(CNCl)4(CCl4) in P-4; r2SCAN; r2SCAN high-frequency relative permittivity: 2.35
Gd2PtSb2 in P63mc; r2SCAN; formation enthalpy: -1.26 eV atom⁻¹
SrHf3C2N2 in #166; r2SCAN; formation enthalpy: -1.32 eV atom⁻¹
CoF3 in C2/c; r²SCANh; theoretical Eg^dir: 2.95 eV; mass density: 4.03 g cm⁻³ [measured: CoF3 (hexagonal, R-3c): density 3.88 g/cm³]
P4S6 in P21/m; r²SCAN+rVV10; formation enthalpy: -0.20 eV atom⁻¹ [measured: P2S3 (phase not stated): formation enthalpy -19.2 kcal/mol (relative to white phosphorus)]
BaFe2O4 in #162; r²SCAN+U; mass density: 4.68 g cm⁻³; formation energy with respect to competing phases: -23 meV per atom [measured: BaFe2O4 (hexagonal, P63/mmc): density 4.78 g/cm³ (298 K, X-ray)]
Li4TiS4 in #23, spin-restricted; r²SCAN+rVV10; formation enthalpy: -1.49 eV atom⁻¹
Ba2Pd4GaSn in #25; r2SCAN; formation enthalpy: -0.74 eV atom⁻¹
NaCu3Se2 in #160; HSE06; magnetic moment per atom: 0.00 Bohr magnetons per atom
RbIrTaO6 in #44; r²SCAN+rVV10; magnetic moment per atom: 0.00 Bohr magnetons per atom
Zr2TiVO8 in #121; r2SCAN; magnetic moment per atom: 0.08 Bohr magnetons per atom
ZrAl4C4 in #164, spin-restricted; r2SCAN; V/N: 11.8 Å³ per atom